Sc3As2 [Pnma], (010) surface, 3.9 Å film; HISS; mean density of states in a window of roughly ±0.2 eV centred on EF 0.897 states/eV per atom
zincblende MgTe, Ge_Te center, 1 in 16; r2SCAN+D3(BJ); energy of substitution 4.4 eV
Tl2O [R-3m, no. 166], 2D sheet, 1 layer; rev-vdW-DF2; ionization potential 5.0 eV
LaPt2B2C [I4/mmm, no. 139], (100) slab, 3.8 Å film; r2SCAN; mean density of states in a window of roughly ±0.2 eV centred on EF 0.338 states/eV per atom